- H-passivated Si(100)-2×1 surface made up of H–Si–Si–H dimers, band of the rock of CH3 bonded to N (the highest in wavenumber of 3 such; 2 modes per cell) at the reacting site after the step Si-H* + HfCp(NMe2)3 → Si-Hf(C5H5)(NMe2)2* + HNMe2, computational cell 1.2 nm² in area: rev-vdW-DF2 (remark: not checked against measurements; the product may have lower forms) IR band intensity per simulation cell (electric field along the surface normal) 4.0 km/mol
- amorphous SiO2 slab bearing 4.1 OH per square nanometer of surface, band of the Si-O stretch of O bonded to Hf and Si (the lower in wavenumber of 2 such; one mode per cell) at the reacting site after the step O-H* + O-Hf(C5H5)(NMe2)2* → (O)2Hf(C5H5)(NMe2)* + HNMe2 (earlier: HfCp(NMe2)3 binds at O-H and loses NMe2 as HNMe2), computational cell 1.5 nm² in area: DFT-PBEsol (remark: not checked against measurements; one small patch, and a learned potential made the glass; the product may have lower forms; rough, from few k-points) infrared band strength per cell, summed over the two in-plane axes 350 km/mol
- β-Si3N4(0001) with NH2 and NH coverages of 6.0 and 6.0 nm⁻², band of the wag of CH2 bonded to two C (one mode per cell) at the reacting site after the step N-H* + Si(nPr)Cl3 → N-Si(nPr)Cl2* + HCl, computational cell 1.5 nm² in area: DFT-PBEsol (remark: not checked against measurements; the product may have lower forms; rough, from few k-points) infrared band strength per cell, summed over the two in-plane axes 3.0 km/mol
- hydroxylated α-Al2O3(0001) (15.3 bridging OH/nm²), band of the bend of CH bonded to two C (mixed with the bend of OH bonded to two Al and Hf; the 5th highest in wavenumber of 7 such; one mode per cell) at the reacting site after the step O-H* + Hf(MeCp)2Me(OMe) → O-Hf(MeCp)2(OMe)* + CH4, computational cell 1.4 nm² in area: DFT-PBEsol (remark: not checked against measurements; the product may have lower forms; rough, from few k-points) infrared band strength per cell, summed over the two in-plane axes 17 km/mol